Computed values

Compound & System & Method & Remark & Segregation energy E$_{seg}$ (zero: solute substituting in bulk NiSi, negative: bound) [eV] \\
\hline
Ru substituting for Ni at the (101) twin boundary in MnP-type NiSi & substituting for Ni 1.7 Å from the boundary plane, one solute atom per 1.01 nm² & r²SCAN & not checked against measurements & 0.12 \\